When CaV3O5 (P21/m) is calculated with r2SCAN+U, the heat of formation is -2.64 eV/atom.
We ran r2SCAN on Ba4ZrO6 (R-3c) and found that its high-frequency dielectric constant ε_∞ is 4.06, its ionic dielectric constant ε_ion is 21.9, its index of refraction is 2.01, its birefringence Δn is 0.053, its R (below E_g) is 0.113 and its α_e is 24.4 Å³ per formula unit.
When Rh₄YSi₂ (Pnma) is calculated with PBEsol, the ρ_a(300 K) is 100 μΩ-cm, the electrical resistivity along the b axis at 300 K is 36 μΩ-cm and the electrical resistivity along the c axis at 300 K is 91 μΩ-cm.
We ran r2SCAN+rVV10 on SnO2Se2Cl8 (C2/c) and found that its phonon cutoff frequency is 824 cm-1, its highest LO phonon frequency at Γ is 824 cm-1, its average phonon wavenumber is 213 cm-1, its Debye characteristic temperature from the first moment of the phonon spectrum is 409 K, its maximum phonon gap is 332 cm-1 and its zero-point vibrational energy (ZPVE) is 39.6 meV atom⁻¹.